Calculated properties

Calculations on Si-site Li in α-Si3N4 (space group P31c) (6c Wyckoff site, 4 N neighbors, mean distance 1.74 Å) with G0W0 from r2SCAN + r2SCAN relaxation energies (remark: a charge may not be stable; the carriers may be the host's own; the host's gap may be too narrow; not converged with the cell's size; not checked against measurements) yield a (3+/2+) CTL above the VBM of 0.34 eV.

With r2SCAN+rVV10, we obtain for V on W (substitutional) in a freestanding 2H-WS2 monolayer (remark: depends on the cell's size; the carrier is lower when delocalised; such values missed their lab check) a (+/0) CTL above the VBM of -0.31 eV, a donor ionization energy (+/0) of 2.28 eV and a CTL (+1/0) w.r.t. vacuum of -6.26 eV.

With DD-r2SCAN, we obtain for a vacancy–B defect pair (V_Si–B_Si) in 4H-SiC (at two h-type Si lattice sites, spin moment 3 μB in the -2 charge state and 2 μB in the -3 charge state, the -3 state being metastable rather than the lowest-energy form) (remark: the spin is unsure; the pair isn't bound at some charges) a (2-/3-) CTL above the VBM of 2.88 eV and a (2-/3-) CTL below the CBM of 0.62 eV.

Calculations on Ga-site Au in beta-Ga2O3 (space group C2/m) (4i lattice site, nearest-neighbour shell of 6 O atoms, mean separation 2.00 Å) with r2SCAN with HSE06 band edges (remark: spin-orbit coupling matters here, and is left out; less sure for a partly filled d or f shell; the host's gap may be too narrow) yield a (2+/+) CTL above the VBM of 1.46 eV, a (2+/+) CTL below the CBM of 2.73 eV, a (+/0) CTL above the VBM of 2.26 eV, a donor ionization energy (+/0) of 1.93 eV, an acceptor ionization energy (0/-) of 3.27 eV and a (0/-) CTL below the CBM of 0.92 eV.

With r2SCAN with HSE06 band edges, we obtain for Cu in an interstitial position in sapphire (Al2O3) (remark: a lower state may be missing; less sure for a partly filled d or f shell; the host's gap may be too narrow) a (2+/+) CTL above the VBM of 2.89 eV and a (2+/+) CTL below the CBM of 5.22 eV.

Calculations on a Ti–N defect pair (Ti_Hf–N_O) in monoclinic HfO2 (space group P21/c) (ground-state structure at each charge state q) with DD-r2SCAN (remark: not checked against measurements) yield a (3+/2+) CTL above the VBM of 1.92 eV, a shift per unit pressure of the (+3/+2) defect level measured from the valence band edge, ET − EV of -11 meV/GPa and a pressure coefficient of the energy separation from the (+3/+2) level up to the CBM of 19 meV/GPa.

With r2SCAN+rVV10 + spin-orbit coupling, we obtain for Ir_W in free-standing monolayer 2H-WSe2 (remark: such values missed their lab check) an acceptor ionization energy (0/-) of 0.97 eV, a (0/-) CTL below the CBM of 0.44 eV, a CTL (0/-1) w.r.t. vacuum of -4.12 eV, a (-/2-) CTL above the VBM of 1.94 eV, a (-/2-) CTL below the CBM of -0.53 eV and a CTL (-1/-2) w.r.t. vacuum of -3.15 eV.

With rev-vdW-DF2, we obtain for Os on Mo's site in free-standing monolayer 2H-MoTe2 (remark: such values missed their lab check) a (2+/+) CTL above the VBM of -0.20 eV, a (2+/+) CTL below the CBM of 1.31 eV, a CTL (+2/+1) w.r.t. vacuum of -5.28 eV, a (+/0) CTL above the VBM of 0.31 eV, a donor ionization energy (+/0) of 0.80 eV and a CTL (+1/0) w.r.t. vacuum of -4.77 eV.

Calculations on a Ni–S defect pair (Ni_i–S_Si) in diamond cubic Si (spin-polarized, total moment 1 μB at charge state +1 and 0 μB at charge state 0, not the lowest-energy structure but a metastable one at charge state +1) with DD-r2SCAN (remark: it has rearranged away from the named sites) yield a (+/0) CTL above the VBM of 0.46 eV and a donor ionization energy (+/0) of 0.68 eV.

With dielectric-dependent range-separated hybrid r2SCAN, we obtain for Ti on Mo's site in free-standing monolayer 2H-MoS2 (remark: such values missed their lab check) a (+/0) CTL above the VBM of 0.27 eV, a donor ionization energy (+/0) of 2.48 eV, a CTL (+1/0) w.r.t. vacuum of -6.38 eV, an acceptor ionization energy (0/-) of 1.19 eV, a (0/-) CTL below the CBM of 1.56 eV and a CTL (0/-1) w.r.t. vacuum of -5.47 eV.

Calculations on B on O's site in rutile GeO2 (space group P42/mnm) with G0W0 from r2SCAN + r2SCAN relaxation energies (remark: an unsure finite-size correction; a charge may not be stable; the host's gap may be too narrow; the carriers probably lie mostly on the host's atoms; not converged with the cell's size; not checked against measurements) yield a (5+/4+) CTL above the VBM of 2.20 eV and a (4+/3+) CTL above the VBM of 1.91 eV.

Calculations on Ru in an interstitial position in rhombohedral Sb2Te3 with DD-RSH-CAM (remark: an unsure finite-size correction; a lower state may be missing; spin-orbit coupling matters here, and is left out; less sure for a partly filled d or f shell; this method missed its lab check) yield a (+/0) CTL above the VBM of 0.12 eV and a donor ionization energy (+/0) of 0.16 eV.

With r2SCAN with HSE06 band edges + a polaron self-interaction correction, we obtain for Al-site La in alpha-AlF3 (remark: less sure for a partly filled d or f shell; the host's gap may be too narrow) a (+/0) CTL above the VBM of 2.19 eV and a donor ionization energy (+/0) of 8.32 eV.

Calculations on N in an interstitial position in zincblende InAs with DD-RSH-CAM (remark: a lower state may be missing; spin-orbit coupling matters here, and is left out; this method missed its lab check) yield a (+/0) CTL above the VBM of 0.36 eV and a donor ionization energy (+/0) of 0.17 eV.

Calculations on O-site N in InGaZnO4 (space group P2/m) (ordered cation arrangement, at the O site with 3 In and 1 Zn nearest neighbours, mean distance 2.12 Å, net magnetization 1 μB in charge state +4 and 2 μB in charge state +3, metastable structure in charge state +3) with HSE06 (remark: it has rearranged away from the named sites; one charge is never the lowest (negative U); an unsure charge correction) yield a (4+/3+) CTL above the VBM of 2.44 eV and a (4+/3+) CTL below the CBM of 0.58 eV.

Calculations on CH_Se in free-standing monolayer 1T-PtSe2 with dielectric-dependent range-separated hybrid r2SCAN (remark: such values missed their lab check) yield a (+/0) CTL above the VBM of 0.32 eV, a donor ionization energy (+/0) of 2.15 eV, a CTL (+1/0) w.r.t. vacuum of -6.12 eV, an acceptor ionization energy (0/-) of 1.10 eV, a (0/-) CTL below the CBM of 1.37 eV and a CTL (0/-1) w.r.t. vacuum of -5.34 eV.